## Sc₃Cu₂Ga₃ (Cmcm), hafnium on the scandium site (next to 4 Cu, 7 Ga and 4 Sc), 1 in 18
vdW-DF-cx results
remark: doubtful: it includes the strain energy of another functional's geometry
substitution energy: 0.4 eV

## VW₈Mo₄ (R3̄m)
r2SCAN meta-GGA results
mean atomic volume: 16 A^3/atom

## RuCo₄AlSi₄ (Amm2)
PET-OMat-S (machine-learned potential) results
formation energy from the elements: -0.5 eV per atom

## Ta₂NbRu₃ (P4/mmm)
DFT (PBEsol) results
density of states within about 0.4 eV of the Fermi energy: 0.843 states/eV per atom

## arsenopyrite-type RhSb₂
PET-OMat-S+D3(BJ) (machine-learned potential) results
formation energy from the elements: -0.5 eV per atom

## Ti₂InN MAX phase
HSE06 hybrid DFT results
calculated band gap: 0.0 eV
measured: band gap = 0 eV (Cr2AlC type, a metal, no gap)

## NbAgIn₂ (P4/mmm)
HSE06 hybrid DFT results
density of states within about 0.4 eV of the Fermi energy: 0.230 states/eV per atom

## Zr₂VCN₂ (P3m1), neutral nitrogen monovacancy (next to 6 Zr), 24-atom cell
DFT (PBEsol) results
density of states within about 0.4 eV of the Fermi energy: 0.467 states/eV per atom
spin polarisation near the Fermi level: 1.15 %
total spin magnetic moment of the cell: 0.175 μB
highest spin moment of any atom: 0.263 μB

## (110) K₂NiO₂ surface (I4/mmm), 11.1 Å film
PET-OMat-S (machine-learned potential) results
specific surface energy: 0.2 J/m2

## In₆P₂As₃Sb (C2), neutral antimony-on-phosphorus antisite (site 1 of 2), 36-atom cell, from the pure elements
DFT (PBEsol) results
energy of formation: 0.4 eV

## TaNbSi₂P₂ (P4mm), sulfur on the phosphorus site (next to 4 Nb, 4 P and 1 Ta), 1 in 16
r2SCAN+SOC results
substitution energy: -0.2 eV

## CdP2 (Pna21), Al substituting for Cd, 1 in 8
HSE06 hybrid DFT results
remark: doubtful: it includes the strain energy of another functional's geometry
substitution energy: 0.6 eV

## NbW₃S₃Se₅ (Pm), neutral selenium monovacancy (site 1 of 5), 24-atom cell, from the pure elements
rev-vdW-DF2 results
remark: doubtful: it includes the strain energy of another functional's geometry
energy of formation: 2.4 eV

## TiRh₄Zn₂Ge (P4/mmm)
r2SCAN meta-GGA results
density of states within about 0.4 eV of the Fermi energy: 0.319 states/eV per atom

## Mg₂CdZn₂S₅ (I4̄m2), antimony on the sulfur site (next to 2 Cd and 2 Mg), 1 in 25
r2SCAN+D4 results
calculated widest band gap in the vicinity of the Fermi level: 1.403 eV
calculated energy of the lowest unoccupied state relative to the highest occupied state: 0.692 eV

## Ti₂NbRh₃ (P4/mmm)
HSE06 hybrid DFT results
density of states within about 0.2 eV of the Fermi energy: 0.757 states/eV per atom

## MgPb₂SnS₄ (P1̄)
optB88-vdW results
calculated widest band gap in the vicinity of the Fermi level: 0.654 eV
calculated energy of the lowest unoccupied state relative to the highest occupied state: 0.654 eV

## KNaMnH₆ (F4̄3m)
PBEsol+DMFT results
maximum dynamically screened moment of a d shell in the paramagnetic state: 3.252 μB
largest instantaneous d-electron local moment: 3.409 μB

## (112̄0) Hf₂InC surface (R3m), 9.8 Å film
r2SCAN+SOC results
remark: doubtful: it includes the strain energy of another functional's geometry
specific surface energy: 2.3 J/m2

## Cu2SnTe3 (Cm), Pb substituting for Sn, 1 in 5
r2SCAN meta-GGA results
density of states within about 0.4 eV of the Fermi energy: 0.242 states/eV per atom

## MgYPt₂, (110)-oriented film, about 7 Å thick, with Al for the outermost Mg
HSE03+SOC results
calculated band gap: 0.0 eV

## TaNbRu5Co (P4/mmm), Pt substituting for Co, 1 in 4
DFT (PBEsol) results
length of lattice vector a: 3.837 Å
unit-cell parameter c: 7.614 Å
⟨d⟩ from the doped site to its 12 NNs: 2.731 Å
relative change in mean atomic volume: 1.033 %

## SrMg3SnN4 (Cm)
r2SCAN meta-GGA results
remark: doubtful
hole effective mass m_h* harmonically averaged over directions: 1.193 m_e

## CsNaPtAs₂ (Cmcm)
r2SCAN+D3(BJ) results
hole effective mass m_h* harmonically averaged over directions: 0.722 m_e